Simulation summary

Formula & Case & Method & Maximum restoring force on GeH$_{2}$ [eV/Å] & Outward normal displacement Δz of GeH$_{2}$ at the force maximum [Å] & Angle of departure from the surface normal as the recoiling GeH$_{2}$ comes clear [°] & Lateral center-of-mass kinetic energy of GeH$_{2}$ upon detachment from the surface [eV] & Kinetic energy of GeH$_{2}$ in its center-of-mass frame as it clears the surface [eV] & Lattice kinetic energy as the departing GeH$_{2}$ clears the slab [eV] \\
\hline
Si0.5Ge0.5(100)-(2×1), with one H on each dimer atom, then modified (added HF: 0.8 per nm²) & recoil ejection of GeH2 from the surface, kick along the outward normal to the group GeH2 as a whole, which has 1 Ge-Si and 1 Ge-Ge bonds to the surface and whose Ge lies 1.38 Å below the highest atom, 1.22 nm² cell at 0 K, one trajectory after a recoil of 5.391 eV & r2SCAN molecular dynamics & 3.24 & 1.13 & 13 & 0.00 & 0.01 & 0.68 \\